Simulation summary

crystal; symmetry; system; method; remark; result
MgCdHgSe3; P3m1; +0.8% biaxial strain in the (11-20) plane; HSE06@PBE; -; calculated direct band gap 0.989 eV
W2MoCrN4; P-3m1; -3% uniaxial strain along [0001], other dimensions held; AM05; doubtful: the average over energy may be far from the value at the Fermi level itself, and can even change the other way; electronic density of states near the Fermi level (within about 0.2 eV) 0.447 states/eV per atom
tetragonal Co₄BC; I422; spin polarisation off; LDA; -; mean atomic volume 8 Å3/atom
rhombohedral ScZnInO₄; R3m; -; MACE-MPA-0 (machine-learned potential); -; minimum optical phonon frequency ω_min at the Γ point (imaginary modes negative) 52.20 1/cm
CdCuO2; R3m; +1% uniaxial strain along [0001], other dimensions held; SCAN; -; magnetization M 0.3 μ_B/atom
rhombohedral TiHfCN; R3m; [1-100]–[0001] shear strain: +0.75%; PBEsol; -; "electronic density of states near the Fermi level (within about 0.2 eV) 0.295 states/eV per atom; average v_F 6.714 10⁵ m/s; total energy per atom referenced to zero strain 0.397 meV per atom; shearing stress (τ) 1.567 GPa"
orthorhombic titanium monosilicide; Cmmm; ε_biax = -1.5% in the (001) plane; PBEsol; -; mean atomic volume 14 Å3/atom
rhombohedral ordered Sn₀.₅Ge₀.₅Se₀.₅Te₀.₅; R3m; -; MACE-MPA-0 (machine-learned potential); without LO-TO splitting; ω_max(Γ) 168 1/cm
orthorhombic ordered Mg₀.₄Hg₀.₆Te; Imm2; -; PBEsol; -; "ρ 6.289 g/cc; nearest-neighbor distance averaged over all atoms 2.795 angstrom; a 4.603 angstrom; unit-cell edge length b 22.95 angstrom; c-axis length 6.442 angstrom; mean distance d_avg of the 4 nearest atoms from the Hg site 2.819 angstrom"
MgHfZr2; Pmm2; -; PET-MAD-S 1.6 (machine-learned potential); -; mean atomic volume 22 Å3/atom
Pb3Zn2S3Se2; R3m; on the lattice of Cd3Zn2S3Se2; revTPSS; doubtful: a control may not isolate what it is meant to, or may not be quite as described; hole conductivity effective mass (directional harmonic mean) 0.659 m₀
BiSbSe₃; -; two-dimensional (2D) nanosheet; PBEsol; -; electron affinity (EA) 5.0 eV
β-tellurium(VI) oxide; -; pressurized to 15 GPa; PBE+D3(BJ); -; minimum optical phonon frequency ω_min at the Γ point (imaginary modes negative) 168.7 1/cm
tetragonal InBP₂; P-4m2; (001) in-plane biaxial strain of +3%, no out-of-plane cell relaxation; SevenNet-0 (machine-learned potential); without LO-TO splitting; ω_max(Γ) 612 1/cm
PdPtSi2; P21/m; -0.5% uniaxial strain along [010]; PBEsol; -; "a 5.552 angstrom; unit-cell edge length b 3.537 angstrom; c-axis length 5.992 angstrom; ρ 10.10 g/cc; nearest-neighbor distance averaged over all atoms 2.426 angstrom; shortest bond length from Pt to its first coordination sphere 2.431 angstrom"
trigonal MnTiAsSb; P3m1; -; LDA; -; magnetization M 0.9 μ_B/atom